Calculated properties

orthorhombic perovskite strontium molybdate(IV) (Imma), +0.75% [001] uniaxial strain; PBEsol; longest Mo bond length in the first coordination shell: 1.979 angstrom; average transverse strain: -0.267 %
ZrMoSn2S8 (C2/m), +1.2% uniaxial strain along [100]; r2SCAN; longest Mo bond length in the first coordination shell: 2.436 angstrom; average transverse strain: -0.286 %
NbW$_3$Mo (Fmm2); r2SCAN; longest Mo bond length in the first coordination shell: 2.760 angstrom
Hf$_4$TiMo (Amm2); r2SCAN; longest Mo bond length in the first coordination shell: 2.943 angstrom
ordered W$_{0.75}$Mo$_{0.25}$SeTe (Cm), +2% [100] uniaxial strain; r2SCAN+D3(BJ); longest Mo bond length in the first coordination shell: 2.717 angstrom; average transverse strain: -0.151 %
MoAs$_2$ (molybdenum diarsenide) (C2/m), (010) in-plane biaxial strain of -2%; r2SCAN; longest Mo bond length in the first coordination shell: 3.379 angstrom; out-of-plane strain ε$_⊥$ for the (010) orientation: 1.576 %
ZrMo2SnSe8 (P2/m), at 1 GPa; r2SCAN+rVV10; longest Mo bond length in the first coordination shell: 2.590 angstrom; ΔV/V: -2.589 %
Nb$_2$MoO$_8$ (Cmm2), pressure: 7.5 GPa; r2SCAN; longest Mo bond length in the first coordination shell: 1.883 angstrom; ΔV/V: -4.160 %
MoP$_2$ (molybdenum diphosphide) (C2/m), +2.4% [001] uniaxial strain; r2SCAN; longest Mo bond length in the first coordination shell: 3.153 angstrom; average transverse strain: -0.597 %
Mo2ReS4Se2 (Cm, No. 8), P = 4 GPa; r2SCAN+D3(BJ); longest Mo bond length in the first coordination shell: 2.514 angstrom; ΔV/V: -7.107 %
TaMo$_3$Se$_6$Te$_2$ (Cm), -2% [100] uniaxial strain; r2SCAN+D3(BJ); longest Mo bond length in the first coordination shell: 2.723 angstrom; average transverse strain: 0.247 %
Ti4Mo3 (C2/m), -1.5% biaxial strain in the (100) plane; r2SCAN; longest Mo bond length in the first coordination shell: 2.807 angstrom; out-of-plane strain ε$_⊥$ for the (100) orientation: 1.783 %
NbV$_3$Mo$_2$Si$_2$ (Pmm2); r2SCAN; longest Mo bond length in the first coordination shell: 2.948 angstrom
MoRuCo (Amm2), +1% biaxial strain in the (001) plane; r2SCAN; longest Mo bond length in the first coordination shell: 2.861 angstrom; out-of-plane strain ε$_⊥$ for the (001) orientation: -0.791 %
Mo$_3$SSe$_5$ (Cm), (001) in-plane biaxial strain of +0.75%; r2SCAN+D3(BJ); longest Mo bond length in the first coordination shell: 2.536 angstrom; out-of-plane strain ε$_⊥$ for the (001) orientation: -0.237 %
ordered Mo$_{0.75}$W$_{0.25}$O$_3$ (Cm), (001) in-plane biaxial strain of +2%; r2SCAN+rVV10; longest Mo bond length in the first coordination shell: 2.223 angstrom; out-of-plane strain ε$_⊥$ for the (001) orientation: -2.547 %